Computed values

crystal & case & functional & remark & binding energy (positive if bound) relative to interstitial H 7.3 Å into the bixbyite In2O3 (Fermi level at the CBM of bixbyite In2O3) [eV] \\
\hline
N on O's site with added H near the interface of amorphous Al2O3 on bixbyite In2O3(001) & 0.1 Å into the bixbyite In2O3 from interface 1 & HSE06 & one site in one model; not checked against measurements & 1.76 \\